Calculated properties

- LaRhGa in No. 129: HSE06 mean density of states in a window of roughly ±0.4 eV centred on EF 0.571 states/eV per atom
- PtAuGa2 in P-3m1, Pd substituting for Au, 1 in 9: r2SCAN mean density of states in a window of roughly ±0.4 eV centred on EF 0.332 states/eV per atom
- Nb4SnAuC2 in C2/m: optPBE-vdW mean density of states in a window of roughly ±0.4 eV centred on EF 0.412 states/eV per atom
- LaY₂In₆ in No. 191, Y_In× defect, simulation box of 27 atoms: r2SCAN mean density of states in a window of roughly ±0.4 eV centred on EF 0.428 states/eV per atom